DFT results

rearranged form of bare β-Si3N4(0001), one impact of a neutral 25 eV Cl atom, incident along the normal, aimed at a point 0.1 Å from the highest Si atom, on a line that passes 0.10 Å from Si 0.6 Å below the top and 1.66 Å from N at the top, slab at 0 K, depths below the host's highest atom, negative above it by r²SCAN molecular dynamics (remark: one trajectory, not a mean) -> kinetic energy (KE) of the bombarding particle after 0.8 fs 25.27 eV, kinetic energy (KE) of the bombarding particle after 6.1 fs 25.46 eV, kinetic energy (KE) of the bombarding particle after 11.5 fs 25.69 eV, kinetic energy (KE) of the bombarding particle after 16.8 fs 23.69 eV, kinetic energy (KE) of the bombarding particle after 22.3 fs 6.46 eV, kinetic energy (KE) of the bombarding particle after 29.6 fs 0.22 eV
B-Nb2O5 [C2/c], Au on Nb's site by r²SCAN with HSE06 band edges (remark: such peaks were too low in GaN) -> emission peak energy for radiative hole capture in charge state -2 1.37 eV
Ni substituting for Al at the Σ3 (111)[1-10] symmetric tilt grain boundary in CsCl-type RuAl, 3.24 solute atoms per nm² by PBEsol + Landauer transport (remark: the same calculation in r2SCAN missed its lab check on pure metals' clean boundaries; may not be converged; its magnetic state is unsure) -> spin-up RA product 3.74 fΩ m², spin-down RA product 3.74 fΩ m²
(101)-oriented α-cristobalite SiO2 with a single-silanol surface concentration of 4.9 × 10¹⁴ cm⁻², surface O atom (bonded to H and Si, and to Ga of the adsorbate; 0.1 Å above the adsorbate-free surface's top heavy atom) beside intact adsorbed Ga(tBu)3, coverage 0.61 per nm² by r²SCAN+rVV10 -> bond distance R(O–H) 0.97 Å, bond distance R(O–Si) 1.64 Å, bond length between surface O and adsorbate Ga 2.25 Å